First-principles data

ωB97M-V/SMD//B3LYP-D4 with no outer waters predicts that [Hf(C2H4NO2)2(OH)2(H2O)] dissolved in water (pentagonal bipyramidal, singlet, ligand bound by 2 amine N and 2 carboxyl O; ligand, in any protonation state: glycinate) has a Hf–O(water) Wiberg bond order of 0.33.